First-principles data

Formula & Space group & Functional & Result \\
\hline
Cs2HgSeBr6 & I4/mmm & r2SCAN+rVV10 & electrons per atom (filled shells, Cs 5p) 6.0; band centre from the valence band top (filled shells, Cs 5p) -7.93 eV; electrons per atom (filled shells, Hg 5d) 9.9; band centre from the valence band top (filled shells, Hg 5d) -6.84 eV; electrons per atom (filled shells, Se 4p) 3.7; electrons per atom (filled shells, Br 4p) 5.5 \\
Rb3Sr(PO4)2 & C2/m & r2SCAN & electrons per atom (filled shells, Rb 4p) 6.0; band centre from the valence band top (filled shells, Rb 4p) -8.85 eV; electrons per atom (filled shells, P 3p) 1.0; band centre from the valence band top (filled shells, P 3p) -4.46 eV; electrons per atom (filled shells, O 2p) 5.1; band centre from the valence band top (filled shells, O 2p) -2.27 eV \\
nickel germanide Ni$_5$Ge$_2$ & P6$_3$cm & r2SCAN & electrons per atom (filled shells, Ni 3d) 8.9; band centre from the Fermi level (filled shells, Ni 3d) -1.97 eV; electrons per atom (filled shells, Ge 4s) 1.5; band centre from the Fermi level (filled shells, Ge 4s) -9.98 eV; electrons per atom (filled shells, Ge 4p) 3.2; band centre from the Fermi level (filled shells, Ge 4p) -4.64 eV \\
PbAuAsO4 & P2/c & r2SCAN & electrons per atom (filled shells, Pb 6s) 1.9; band centre from the valence band top (filled shells, Pb 6s) -6.96 eV; electrons per atom (filled shells, Pb 6p) 0.9; band centre from the valence band top (filled shells, Pb 6p) -4.91 eV; electrons per atom (filled shells, Au 5d) 9.5; band centre from the valence band top (filled shells, Au 5d) -3.32 eV \\
intermetallic ScFePt$_6$ & P4/mmm & r2SCAN & electrons per atom (filled shells, Sc 3d) 1.9; band centre from the Fermi level (filled shells, Sc 3d) -3.16 eV; electrons per atom (filled shells, Fe 3d) 6.3; band centre from the Fermi level (filled shells, Fe 3d) -4.31 eV; electrons per atom (filled shells, Pt 5d) 9.0; band centre from the Fermi level (filled shells, Pt 5d) -3.53 eV \\
tungsten molybdenum nickel boride WMoNiB$_2$ & Imm2 & r2SCAN & electrons per atom (filled shells, B 2p) 2.6; band centre from the Fermi level (filled shells, B 2p) -5.12 eV \\
C$_{28}$H$_{20}$CoN$_8$O$_{12}$ & C2 & r2SCAN+rVV10 & electrons per atom (filled shells, Co 3d) 7.2; band centre from the valence band top (filled shells, Co 3d) -1.80 eV; electrons per atom (filled shells, C 2p) 2.6; band centre from the valence band top (filled shells, C 2p) -6.09 eV; electrons per atom (filled shells, O 2p) 4.4; band centre from the valence band top (filled shells, O 2p) -4.74 eV \\
yttrium iron germanide YFeGe$_3$ & I4mm & r2SCAN & electrons per atom (filled shells, Ge 4p) 2.7; band centre from the Fermi level (filled shells, Ge 4p) -3.52 eV \\